Calculated properties

Formula  Symmetry  Case  Functional  Remark  Relative volume change [%]
IrCo3GeSi3  R3  at 10 GPa  PBEsol  -  -3.788
trigonal CrVTaC  P-3m1  under 12 GPa  LDA  -  -4.211
PbSnAs2  R3m  at 2 GPa  PBE+D3(BJ)  -  -7.488
In6AlP3Sb4  R3m  at 0.5 GPa  PBEsol  -  -0.927
hexagonal AlBe  P-6m2  under 12 GPa  LDA  -  -9.506
tetragonal TiHfN2  P4/mmm  under 10 GPa  PBEsol  -  -3.170
SnZn3O4  P3m1  at 4 GPa  PBEsol  -  -3.527
CuCrNI  R3m  at 2 GPa  rev-vdW-DF2  not the ground state  -3.784
tetragonal ReWO6  P4/mmm  under 4 GPa  PBEsol  -  -1.519
WReTe4  P-6m2  at 3 GPa  r2SCAN+rVV10  -  -6.740
tetragonal AlFeLa2O6  P4/mmm  under 5 GPa  PBE  -  -2.436
PbGePAs  R3m  at 2 GPa  PBE+D3(BJ)  -  -6.102
rhombohedral BiSbSeTe2  R3m  under 6 GPa  PBE+D3(BJ)  -  -10.05
trigonal Mo3NbS7Se  P3m1  under 4 GPa  PBE+D3(BJ)  -  -5.827
hexagonal AlScY2O6  P-6m2  under 3 GPa  PBEsol  -  -1.674
trigonal GeCSi2O8  P3  under 5 GPa  PBE  -  -6.724
Ga4PAs3  P3m1  at 4.5 GPa  PBE  -  -5.893
tetragonal TaSbO5  I4mm  under 1.5 GPa  PBE  -  -1.279
tetragonal AlFeBi2O6  P4/mmm  under 12 GPa  PBE  -  -5.683
tetragonal Fe2ScLiO4  P4/mmm  under 6 GPa  PBE  -  -5.100
trigonal Zr2HfPb3Se9  P3m1  under 2 GPa  r²SCAN  -  -3.582
rhombohedral CaBaF2Cl2  R-3m  under 4 GPa  PBE  -  -10.86
Fe3Co3Ga2C  P4mm  at 4.5 GPa  PBE  -  -2.341
layered perovskite TiLaKO4  -  under 5 GPa  PBEsol  -  -4.204
hexagonal Laves phase Fe2Hf  -  under 15 GPa  PBE  -  -7.699
TaVSe5  I4mm  at 2 GPa  PBEsol  -  -4.276
AlB2-type ScB2  -  under 6 GPa  PBE  -  -2.934
rhombohedral Zr4HfO10  R-3m  under 15 GPa  r²SCAN  -  -5.053
trigonal GeSi3  P3m1  under 0.5 GPa  PBEsol  -  -0.555
tetragonal RuCaO2Se  P4/mmm  under 5 GPa  PBE  -  -4.644
CaZn2Sb2  P-3m1  at 2 GPa  PBE  -  -4.094
rhombohedral LiInH2F2  R3m  under 4 GPa  PBEsol  -  -6.704